Task: estimate the r2SCAN result for substitutional Pd on the Co site at the CoSi₂(001)/Si(001) interface (7-fold model) (0.84×10¹⁴ per cm²) (remark: an idealized interface; this method failed its lab check).
Answer: dopant-induced shift of the electron Schottky barrier -0.03 eV

Task: estimate the r2SCAN result for TiN(001)/In₀.₅Ga₀.₅As(001) interface with Te substituted for As (1.44×10¹⁴ per cm²) (remark: the Fermi level reaches a band edge; an idealized interface; this method failed its lab check on Si and Ge).
Answer: dopant-induced shift of the electron Schottky barrier 0.21 eV

Q: What does HSE06 give for O in an interstitial position at the interface of a C54-phase TiSi₂(311) film with Si(111) (1.3×10¹⁴ per cm²) (remark: an idealized interface; the same calculation in r2SCAN failed its lab check)?
A: The dopant-induced shift of the electron Schottky barrier is -0.09 eV.

Q: What does r2SCAN give for ZrB₂(0001)/GaN(0001) interface with Zn substituted for Ga (2.85×10¹⁴ per cm²) (remark: a lone dopant may differ; an idealized interface; this method failed its lab check on Si and Ge)?
A: The dopant-induced shift of the electron Schottky barrier is 0.03 eV.

Q: What does r2SCAN give for aluminum replacing silicon at the interface between ZrSi₂(010) and Si(001) (1.69×10¹⁴ per cm²) (remark: an idealized interface; this method failed its lab check)?
A: The dopant-induced shift of the electron Schottky barrier is 0.05 eV.

Q: What does HSE06 give for Mg_Ga at the interface of Al(001) with As-terminated GaAs(001) (1.56×10¹⁴ per cm²) (remark: an idealized interface; the same calculation in r2SCAN failed its lab check on Si and Ge)?
A: The dopant-induced shift of the electron Schottky barrier is 0.55 eV.

Task: estimate the r2SCAN result for Pd(001) contact on GaAs(001) with Ga replaced by Ge at the interface (0.78×10¹⁴ per cm²) (remark: an idealized interface; this method failed its lab check on Si and Ge).
Answer: dopant-induced shift of the electron Schottky barrier -0.02 eV

Q: What does HSE06 give for Sc substituting for Ni at the NiGe(101)/Ge(111) interface (1.79×10¹⁴ per cm²) (remark: another sort of site lies lower; a nearly equal site gives another shift; a coarse k-mesh; a lone dopant may differ; an idealized interface; the same calculation in r2SCAN failed its lab check)?
A: The dopant-induced shift of the electron Schottky barrier is 0.11 eV.

Q: What does r2SCAN give for C49-TiSi₂(010)//Si₀.₅Ge₀.₅(001) interface, In on Ge/Si site (1.62×10¹⁴ per cm²) (remark: a nearly equal site gives another shift; the Fermi level reaches a band edge; an idealized interface; this method failed its lab check)?
A: The dopant-induced shift of the electron Schottky barrier is 0.19 eV.

Q: What does r2SCAN give for H as an interstitial at the interface of CoSi2(001) on Si0.5Ge0.5(001) (0.81×10¹⁴ per cm²) (remark: a nearly equal site gives another shift; an idealized interface; this method failed its lab check)?
A: The dopant-induced shift of the electron Schottky barrier is 0.07 eV.

Q: What does HSE06 give for TiN(001)/InP(001) interface with Se substituted for P (1.43×10¹⁴ per cm²) (remark: the Fermi level reaches a band edge; a coarse k-mesh; a lone dopant may differ; an idealized interface; the same calculation in r2SCAN failed its lab check on Si and Ge)?
A: The dopant-induced shift of the electron Schottky barrier is 0.25 eV.

Task: estimate the r2SCAN result for Ga substituting for Ge at the Al(001)/Ge(001) interface (1.55×10¹⁴ per cm²) (remark: an idealized interface; this method failed its lab check).
Answer: dopant-induced shift of the electron Schottky barrier 0.09 eV